Simulation summary

Compound	System	Functional	Result
Sc-doped wurtzite Zn0.67Mg0.33O with Sc on 4.17% of cation sites and charge-compensating vacancies on 2.08% of cation sites	zero stress, single Zn29Mg16Sc2O48 SQS, homogeneous polarization switching via the nonpolar h-BN-like phase	DFT (LDA)	ferroelectric polarization Ps along c, half of the total reversal 2P_s 76.8 μC/cm²
oxygen-doped wurtzite AlN (6.25% of the anion sites) with 2.08% compensating cation vacancies	(0001) film at +2% biaxial strain, Al47N45O3 cell, uniform polarization reversal through the layered hexagonal structure	r2SCAN+rVV10	ferroelectric polarization Ps along c, half of the total reversal 2P_s 121.4 μC/cm²; mean anion–cation relative displacement 1.096 Å; path-averaged effective charge of an anion -2.94 e
Al0.67Sc0.33N (wurtzite), Y content 16.7% of cation sites	film orientation (0001), biaxial strain 0%, one Al24Sc16Y8N48 SQS, switching path: uniform, via layered hexagonal	r2SCAN+rVV10	ferroelectric polarization Ps along c, half of the total reversal 2P_s 89.5 μC/cm²; mean anion–cation relative displacement 0.915 Å; path-averaged effective charge of an anion -3.07 e
wurtzite ZnS with Mg on 33.3% of the cation sites	stress-free, one quasi-random Zn32Mg16S48 cell, uniform polarization reversal through the layered hexagonal structure	DFT (r2SCAN)	ferroelectric polarization Ps along c, half of the total reversal 2P_s 60.6 μC/cm²